| Crystal | Case | Functional | Remark | Result |
|---|---|---|---|---|
| clean Ru(0001) surface | full inhibitor layer of chlorotrimethylsilane (bound by SiMe3Cl → SiC3H8Cl* + ½ H2), 1.57 nm² cell, 2.5 molecules per nm² | r²SCAN+rVV10 | a molecule has in effect broken; other bonds change too | widest opening diameter with the most weakly bound molecule removed 4.5 Å |
| monoclinic ZrO2(-111), hydroxylated (4.5 bridging OH per nm²) | reaction Ru(acac)3 → RuC15H21O6* (in which its C bonds to the surface's O; Ru(acac)3 = tris(acetylacetonato)ruthenium), 1.33 nm² cell | rev-vdW-DF2//r²SCAN+rVV10 | r2SCAN+rVV10 missed its lab check on barriers; a lower, reacted state exists; crowded by its periodic images | activation energy Ea referenced to the adsorbed state 0.66 eV |
| a-SiO2 slab with 4.1 surface OH per nm² | RuO4 adsorbed on a full inhibitor layer of (dimethylamino)dimethyl(octyl)silane (bound by SiMe2(nOct)(NMe2) + H* → SiC10H23* + C2H7N; 2.8 per nm²), 1.45 nm² cell | transition-state theory on r²SCAN+rVV10 | not checked against measurements; one patch of a glass that a learned potential made; the slab has a lower form; with estimated vibrations | Arrhenius activation energy Ea,des for desorption of the intact molecule, T = 250 °C 0.54 eV; log10 of the pre-exponential factor for molecular desorption in s⁻¹ at 250 °C 15.4; log10 of the molecular desorption rate constant in s⁻¹ at 150 °C 8.9; log10 of the molecular desorption rate constant in s⁻¹ at 250 °C 10.2; log10 of the molecular desorption rate constant in s⁻¹ at 350 °C 11.0 |
| bare amorphous HfO2 | reaction HfCp(NMe2)3 → Hf(C5H5)(NMe2)2* + NMe2* (HfCp(NMe2)3 = (cyclopentadienyl)tris(dimethylamido)hafnium), 1.19 nm² cell, gas at 10 Pa | transition-state theory on optB88-vdW//r²SCAN+rVV10 | r2SCAN+rVV10 missed its lab check on sticking probabilities; crowded by its periodic images; one patch of a glass that a learned potential made | kB T² d ln k/dT for the reaction from the adsorbed state at 250 °C 0.22 eV; log k (base 10, k in s⁻¹) for the surface reaction from the adsorbed state at 250 °C 11.5 |
| a-Al2O3 slab with 7.2 surface OH per nm² | MoO2Cl2 adsorbed on a full inhibitor layer of butylsilane (bound by SiH3(nBu) + H* → SiC4H11* + H2; 2.7 per nm²), less one molecule per cell,, 1.11 nm² cell | transition-state theory on rev-vdW-DF2//r²SCAN+rVV10 | not checked against measurements; one patch of a glass that a learned potential made; the slab has a lower form; with estimated vibrations | log10 of the molecular desorption rate constant in s⁻¹ at 250 °C 12.6 |
| clean Cu(111) surface | reaction [C4H9S]* + Hf(MeCp)2Me2 → Me* + [C4H9S]Hf(MeCp)2Me (Hf(MeCp)2Me2 = dimethylbis(methylcyclopentadienyl)hafnium) at a full inhibitor layer of butanethiol (bound by BuSH → C4H9S* + ½ H2; 6.1 per nm²), 1.48 nm² cell, gas at 10 Pa | transition-state theory on optB88-vdW//r²SCAN+rVV10 | not checked against measurements; a structure isn't fully relaxed; a surface atom is drawn up, over an unknown barrier; an inhibitor lifts off the surface, over an unknown barrier; from a constrained structure, not a true saddle; its electronic state is in doubt; with estimated vibrations | log k (base 10, k in s⁻¹) for the surface reaction from the adsorbed state at 250 °C -19.8 |
| Ge(100)-(2×1) with two H per dimer, one on each dimer atom | reaction B2H6 → B2H5* + H* (with further changes of bonds), 1.28 nm² cell | r²SCAN+rVV10 | not checked against measurements; other bonds change too | reaction energy before product desorption, relative to the separated reactants 1.58 eV |
| bare TaN(100), cubic phase, distorted | reaction [C4H9O3P]H* + MoCl5 → [C4H9O3P]MoCl4* + HCl at a full inhibitor layer of butylphosphonic acid (bound by BuPO3H2 → PC4H10O3* + ½ H2; 5.2 per nm²), 1.54 nm² cell | rev-vdW-DF2//r²SCAN+rVV10 | not checked against measurements; its electronic state is in doubt; the adsorbed precursor is ionized, so this holds only at about one per cell; the ideal slab's distortion is peculiar to this cell | activation energy Ea referenced to the adsorbed state 2.98 eV |
| clean W(110) surface | reaction [C3H5O]* + Hf(NMe2)4 → NMe2* + [C3H5O]Hf(NMe2)3 (Hf(NMe2)4 = tetrakis(dimethylamido)hafnium) at a full inhibitor layer of acetone (bound by acetone → C3H5O* + ½ H2; 4.7 per nm²), 1.48 nm² cell | optB88-vdW//r²SCAN+rVV10 | not checked against measurements | saddle-point energy relative to the isolated reactants 1.08 eV; activation energy Ea referenced to the adsorbed state 2.03 eV; reaction energy before product desorption, relative to the separated reactants -0.36 eV; reaction energy between isolated reactants and isolated products 0.81 eV |
| bare TiN(100) surface | reaction SiMe2(nOct)(NMe2) → C12H28NSi* + H* (by C-H scission, with the H going to the surface's N; SiMe2(nOct)(NMe2) = (dimethylamino)dimethyl(octyl)silane), 1.78 nm² cell | RPBE//r²SCAN+rVV10 | r2SCAN+rVV10 missed its lab check on barriers; crowded by its periodic images | activation energy Ea referenced to the adsorbed state 1.48 eV; saddle-point energy relative to the isolated reactants 2.58 eV |
| w-CoO(0001) with a bridging OH density of 5.7 × 10¹⁴ cm⁻² (Co native oxide model) | reaction [C5H7O2]* + MoO2Cl2 → Cl* + [C5H7O2]MoO2Cl* at a full inhibitor layer of acetylacetone (enol) (bound by Hacac + OH* → C5H7O2* + H2O; 2.8 per nm²), less one molecule per cell,, 1.40 nm² cell | r²SCAN+rVV10 | - | length of the reacting Mo–O bond in the transition-state structure 2.59 Å; length of the reacting Cl–Co bond in the transition-state structure 2.54 Å; length of the reacting Mo–Cl bond in the transition-state structure 2.86 Å; length of the reacting O–Co bond in the transition-state structure 2.51 Å |
| Si0.5Ge0.5(100)-(2×1), with one H on each dimer atom | reaction Si-H* + PH2(tBu) → Si-PH(tBu)* + H2 (PH2(tBu) = (tert-butyl)phosphine), 1.22 nm² cell, gas at 10 Pa | transition-state theory on HSE06-D3(BJ)//r²SCAN+rVV10 | r2SCAN+rVV10 missed its lab check on sticking probabilities; one random arrangement of the alloy; with estimated vibrations | base-10 logarithm of the per-site net rate in s⁻¹ at 150 °C, assuming no competing reactions -16.0; base-10 logarithm of the per-site net rate in s⁻¹ at 250 °C, assuming no competing reactions -12.9; base-10 logarithm of the per-site net rate in s⁻¹ at 350 °C, assuming no competing reactions -10.8; base-10 logarithm of the per-site net rate in s⁻¹ at 450 °C, assuming no competing reactions -9.3 |
| clean Ta(110) surface | reaction Ru(EtCp)2 → Ru(EtCp)* + EtCp* (Ru(EtCp)2 = bis(ethylcyclopentadienyl)ruthenium), 1.23 nm² cell, gas at 10 Pa | transition-state theory on r²SCAN+rVV10 | this method missed its lab check on sticking probabilities; a higher saddle may lie on the way; the adsorbed molecule has a nearly broken bond | base-10 logarithm of the per-site net rate in s⁻¹ at 150 °C, assuming no competing reactions 3.7; base-10 logarithm of the per-site net rate in s⁻¹ at 250 °C, assuming no competing reactions 4.1; base-10 logarithm of the per-site net rate in s⁻¹ at 350 °C, assuming no competing reactions 4.1; base-10 logarithm of the per-site net rate in s⁻¹ at 450 °C, assuming no competing reactions 4.1 |
| clean Mo(110) surface | reaction Ru(cymene)(chd) → Ru(chd)* + cymene* (Ru(cymene)(chd) = (1,3-cyclohexadiene)(p-cymene)ruthenium), 1.12 nm² cell | optB88-vdW//r²SCAN+rVV10 | r2SCAN+rVV10 missed its lab check on barriers; a higher saddle may lie on the way; crowded by its periodic images; the adsorbed molecule has a nearly broken bond | activation energy Ea referenced to the adsorbed state 2.16 eV |
| a-MoO3 surface (4.1 OH nm⁻²) representing the native oxide of molybdenum | reaction Hf(MeCp)2Me2 → C14H19Hf* + H* (by C-H scission; Hf(MeCp)2Me2 = dimethylbis(methylcyclopentadienyl)hafnium), 1.46 nm² cell | optB88-vdW//r²SCAN+rVV10 | r2SCAN+rVV10 missed its lab check on barriers; a higher saddle may lie on the way; an unconfirmed saddle; one patch of a glass that a learned potential made | activation energy Ea referenced to the adsorbed state 1.70 eV; saddle-point energy relative to the isolated reactants 0.55 eV |
| a-Ta2O5 slab with 4.7 surface OH per nm² | reaction O-H* + MoCp2H2 → O-MoH(C5H5)2* + H2 (MoCp2H2 = bis(cyclopentadienyl)dihydridomolybdenum), 1.27 nm² cell | HSE06-D3(BJ)//r²SCAN+rVV10 | r2SCAN+rVV10 missed its lab check on barriers; a lower path may exist; a structure isn't fully relaxed; one patch of a glass that a learned potential made; the slab has a lower form | activation energy Ea referenced to the adsorbed state 1.63 eV; saddle-point energy relative to the isolated reactants 0.03 eV |
| amorphous Si3N4 with surface densities of 4.3 NH2 and 4.3 NH per nm² | reaction Ru(tmm)(CO)3 → Ru(tmm)(CO)2* + CO (Ru(tmm)(CO)3 = tricarbonyl(trimethylenemethane)ruthenium) at a full inhibitor layer of 1,2-ethanedithiol (bound by ethanedithiol + NH2* → C2H5S2* + NH3; 3.4 per nm²), less one molecule per cell,, 1.16 nm² cell | r²SCAN+rVV10 | not checked against measurements; its edge-sharing tetrahedra may be unusually reactive; one patch of a glass that a learned potential made; the reference layer relaxed to a lower form; the slab has a lower form | reaction energy before product desorption, relative to the separated reactants 0.63 eV; reaction energy between isolated reactants and isolated products 0.82 eV |